Within transition-state theory on r2SCAN+rVV10 (no better than guessing on published processes), the initial uptake of bis(ethylcyclopentadienyl)ruthenium with no inhibitor on Si0.5Ge0.5(100), with OH on each dimer's Si and H on its Ge, on alternate sides of the row versus methylated amorphous SiO2 (a model of SiOCH), with 2.8 Si-CH3 and 1.4 OH per nm² (precursor at 10 Pa) (remark: this method missed its lab check on sticking probabilities; first steps on ideal surfaces, not a film's selectivity; one patch of a glass that a learned potential made; the slab may have a lower form; this approach missed its lab check on selectivity; uptake on SiOCH may be too high; uptake on hydroxylated SiGe may be too high) is found to have a log10 of the uptake rate on hydroxylated SiGe over that on SiOCH at 250 °C of 2.1 and a log10 of the uptake rate on hydroxylated SiGe over that on SiOCH at 350 °C of 0.8.